With r2SCAN meta-GGA, we obtain for NiIrSe6 [P-1] a quadrupole coupling size (Ir) of 121 MHz and a highest NQR line (Ir) of 67.0 MHz.

Calculations on Au2 Ni3 Sr1 [No. 191] with r2SCAN meta-GGA yield a quadrupole coupling size (Ni) of 12.9 MHz, a highest NQR line (Ni) of 6.50 MHz, a field gradient Vzz (Au) of -34.9 ×10²¹ V/m², a field gradient's asymmetry (Au) of 0.00, a quadrupole coupling size (Au) of 461 MHz and a highest NQR line (Au) of 230 MHz.

Calculations on Al3 Ir1 Zr2 [No. 166] with r2SCAN meta-GGA yield a quadrupole coupling size (Ir) of 272 MHz and a highest NQR line (Ir) of 136 MHz.

With r2SCAN meta-GGA, we obtain for Al1 Au1 Cu2 [No. 59] a quadrupole coupling size (Au) of 167 MHz and a highest NQR line (Au) of 84.3 MHz.

With r2SCAN meta-GGA, we obtain for Au2 In1 Ti2 [No. 127] a quadrupole coupling size (Au) of 143 MHz and a highest NQR line (Au) of 71.6 MHz.

Calculations on Au1 Ca2 Cl1 O2 [No. 166] with r2SCAN meta-GGA yield a quadrupole coupling size (Au) of 596 MHz and a highest NQR line (Au) of 298 MHz.

Calculations on Ba1 Ca2 Zn1 [No. 99] with r2SCAN meta-GGA yield a quadrupole coupling size (Zn) of 0.710 MHz and a highest NQR line (Zn) of 0.213 MHz.

With r2SCAN meta-GGA, we obtain for Au1 Ge1 Pd6 Sr2 [No. 12] a quadrupole coupling size (Au) of 438 MHz and a highest NQR line (Au) of 221 MHz.